* VSiC2 (11-20) (space group P3m1, trigonal), film thickness 7.8 Å: DFT-PBE ionization potential 4.17 eV
* YScIn2N4 (11-20) (space group R-3m, rhombohedral), film thickness 8.3 Å: HSEsol ionization potential 4.34 eV
* NaBiTe2 (11-20) (space group R3m, rhombohedral), film thickness 7.9 Å: DFT-r2SCAN ionization potential 5.14 eV
* wurtzite GaP (space group P63mc), (11-20) surface, 7.8 Å film: PBEsol+D3(BJ) ionization potential 5.57 eV; vs observed: GaP (F-43m): ionisation energy 6.01 eV
* GeSi2C2Sn (010) (space group Cm, monoclinic), film thickness 3.4 Å: DFT-r2SCAN ionization potential 5.18 eV
* GeSb2Se4 (11-20) (space group R-3m, rhombohedral), film thickness 3.8 Å: DFT-r2SCAN ionization potential 5.44 eV
* PbSi5C6 (space group P31m), (10-10) surface, 4.8 Å film: DFT-PBE ionization potential 5.40 eV
* wurtzite MgO (space group P63mc), (11-20) surface, 9.9 Å film: HSE06+D3(BJ) ionization potential 6.79 eV; vs observed: MgO (Fm-3m): ionisation energy 6.7 eV (MIES)